DFT results

1. HCOOH on CO-precovered Rh(211) (9.4 CO/nm²), periodic surface cell of 1.07 square nanometres: rev-vdW-DF2 d(O_ads–Rh_surf), shortest 2.22 angstrom, r_max(O–C), adsorbate-internal bonds 1.31 angstrom, adsorbate C–H bond length 1.10 angstrom, adsorbate O–H bond length 0.99 angstrom